Calculated properties

crystal  symmetry  functional  remark  mean electronic relative permittivity  long-wavelength refractive index (mean over directions)
Tl2GeSeTe  P21/m  GGA-PBEsol  doubtful  22.69  4.764
Ba2Se2S  #36  GGA-PBEsol  -  7.581  2.753
SrZrO3  P21/m  GGA-PBEsol  -  3.315  1.821
barium indate  #46  GGA-PBEsol  doubtful  4.669  2.161